Calculations on an Al atom (bonded to 3 C, and to O of the surface) of intact adsorbed AlEt3 on surface-hydroxylated m-ZrO$_{2}$($\bar{1}$11) (4.5 OH_br/nm²) (0.75 nm⁻² coverage) with r2SCAN+rVV10 (remark: a bond of the surface opens) yield a shortest bond length Al-C of 1.98 Å, a longest bond length Al-C of 2.03 Å, a bond length Al-O (to the surface) of 1.87 Å and a height above the adsorbate-free surface's top heavy atom of 1.8 Å.